{"compound": "bixbyite In2O3", "space_group": "Ia-3", "system": "Fe_In defect, charge +1, spin 2, on the In site with 6 O at a mean 2.19 Å, about C2 symmetry, nucleus: In with 6 O at 2.16 to 2.32 Å, 3.81 Å from the atom with the most spin, mean of 2 alike", "method": "r2SCAN on HSE06 geometries", "remark": "the isotropic part lacks core polarization", "isotropic hyperfine coupling constant a_iso for ¹¹⁵In [MHz]": 8.47, "anisotropic ¹¹⁵In hyperfine interaction constant b (A∥ = a + 2b) [MHz]": 0.61}